When Cu3Mg2Si (P63/mmc) (r²SCAN geometry) is calculated with DFT-r2SCAN, the Fermi velocity averaged over the Fermi surface is 8.79 ×10⁵ m/s.
We ran DFT-HSE06 on Sc3As2 (Pnma) (structure optimized with r2SCAN, axes chosen so that c > a > b) and found that its Fermi velocity averaged over the Fermi surface is 2.84 ×10⁵ m/s.
We ran DFT-r2SCAN on Zr3As2 (Pnma) (structure optimized with r2SCAN, axes chosen so that a > c > b) and found that its Fermi velocity averaged over the Fermi surface is 2.82 ×10⁵ m/s.
We ran DFT-PBEsol on Be5Pd (F-43m) (r²SCAN geometry) and found that its Fermi velocity averaged over the Fermi surface is 4.88 ×10⁵ m/s.
We ran DFT-PBEsol on CdAu3 (Pm-3m) (r²SCAN geometry) and found that its Fermi velocity averaged over the Fermi surface is 12.5 ×10⁵ m/s.
We ran r2SCAN + spin-orbit coupling on MoP2 (Cmc21) (relaxed using the r2SCAN functional, a the shortest axis and b the longest) and found that its Fermi velocity averaged over the Fermi surface is 4.31 ×10⁵ m/s.
When PbAgLu (P-62m) (r²SCAN geometry) is calculated with DFT-PBEsol, the Fermi velocity averaged over the Fermi surface is 4.48 ×10⁵ m/s.
When IrMg3 (P63/mmc) (r²SCAN geometry) is calculated with DFT-PBEsol, the Fermi velocity averaged over the Fermi surface is 7.19 ×10⁵ m/s.
We ran DFT-r2SCAN on Heusler PbPd2Y (r²SCAN geometry) (remark: the lattice has imaginary phonons at 295 K in one or more functionals) and found that its Fermi velocity averaged over the Fermi surface is 6.92 ×10⁵ m/s.
When La2RhIn8 (P4/mmm) (r2SCAN structure) is calculated with DFT-HSE06, the Fermi velocity averaged over the Fermi surface is 8.62 ×10⁵ m/s.
We ran r2SCAN + spin-orbit coupling on HfB12 (Fm-3m) (r²SCAN geometry) and found that its Fermi velocity averaged over the Fermi surface is 12.1 ×10⁵ m/s.
When Cu4Lu3Ge4 (Immm) (r2SCAN-optimized geometry with lattice parameters a < b < c) is calculated with DFT-HSE06, the Fermi velocity averaged over the Fermi surface is 7.98 ×10⁵ m/s.
We ran DFT-HSE06 on PdMg3 (P63cm) (r²SCAN geometry) and found that its Fermi velocity averaged over the Fermi surface is 8.74 ×10⁵ m/s.
When Ta3Ni2Si (Fd-3m) (r2SCAN structure) is calculated with LAK, the Fermi velocity averaged over the Fermi surface is 1.49 ×10⁵ m/s.
We ran DFT-PBEsol on Au3Hf (Pmmn) (relaxed using the r2SCAN functional, a the shortest axis and b the longest) and found that its Fermi velocity averaged over the Fermi surface is 6.20 ×10⁵ m/s.
We ran DFT-HSE06 on YB6 (Pm-3m) (r²SCAN geometry) and found that its Fermi velocity averaged over the Fermi surface is 11.8 ×10⁵ m/s.
We ran DFT-r2SCAN on Sn3Zr5B (P63/mcm) (r²SCAN geometry) and found that its Fermi velocity averaged over the Fermi surface is 3.52 ×10⁵ m/s.
We ran DFT-r2SCAN on Hf3Ge2 (P4/mbm) (r2SCAN structure) and found that its Fermi velocity averaged over the Fermi surface is 3.90 ×10⁵ m/s.
When OsLaGe3 (I4mm) (r²SCAN geometry) is calculated with DFT-HSE06, the Fermi velocity averaged over the Fermi surface is 6.56 ×10⁵ m/s.
We ran LAK on Hg3Mg5 (P63/mcm) (r²SCAN geometry) and found that its Fermi velocity averaged over the Fermi surface is 10.1 ×10⁵ m/s.
When Ga5CoLu (P4/mmm) (r²SCAN geometry) is calculated with DFT-r2SCAN, the Fermi velocity averaged over the Fermi surface is 7.88 ×10⁵ m/s.
We ran DFT-HSE06 on Ga5Rh3 (P-1) (r2SCAN-optimized geometry with lattice parameters a < b < c) and found that its Fermi velocity averaged over the Fermi surface is 4.05 ×10⁵ m/s.
When Cu2YGe2 (I4/mmm) (r²SCAN geometry) is calculated with DFT-r2SCAN, the Fermi velocity averaged over the Fermi surface is 8.37 ×10⁵ m/s.
When eta-Zn2Mg (P63/mmc) (r²SCAN geometry) is calculated with DFT-r2SCAN, the Fermi velocity averaged over the Fermi surface is 9.25 ×10⁵ m/s.
We ran DFT-r2SCAN on NbPSe (Immm) (r2SCAN-optimized geometry with lattice parameters a < b < c) and found that its Fermi velocity averaged over the Fermi surface is 4.37 ×10⁵ m/s.
We ran DFT-PBEsol on Cu4RbSe3 (P4/mmm) (r²SCAN geometry) and found that its Fermi velocity averaged over the Fermi surface is 3.37 ×10⁵ m/s.
When La2B3Br (P-6m2) (r²SCAN geometry) is calculated with LAK, the Fermi velocity averaged over the Fermi surface is 2.50 ×10⁵ m/s.
We ran LAK on fluorite-type In2Au (r²SCAN geometry) and found that its Fermi velocity averaged over the Fermi surface is 13.4 ×10⁵ m/s.
When Rh2Ge (Pnma) (r2SCAN structure, axes b < a < c) is calculated with LAK, the Fermi velocity averaged over the Fermi surface is 2.67 ×10⁵ m/s.
We ran DFT-PBEsol on YB2C2 (P4/mbm) (r2SCAN structure) and found that its Fermi velocity averaged over the Fermi surface is 7.99 ×10⁵ m/s.
We ran DFT-r2SCAN on Pd4Sc5Si6 (Immm) (r2SCAN-optimized geometry with lattice parameters a < b < c) and found that its Fermi velocity averaged over the Fermi surface is 3.68 ×10⁵ m/s.
We ran r2SCAN + spin-orbit coupling on BaAu2In2 (Pnma) (r2SCAN structure, axes b < a < c) and found that its Fermi velocity averaged over the Fermi surface is 4.63 ×10⁵ m/s.